First-principles data

SrAu$_{2}$O$_{4}$ (space group No. 88) by DFT-HSE06 => calculated energy gap 3.25 eV
ZrTaO4 (space group P21/c) by DFT-HSE06 => calculated energy gap 0.76 eV
NiIr$_{2}$ (space group No. 71) by BEEF-vdW => calculated energy gap 0.00 eV
Y$_{8}$Sc$_{23}$TiO$_{48}$ (space group No. 3) by DFT-HSE06 => calculated energy gap 2.45 eV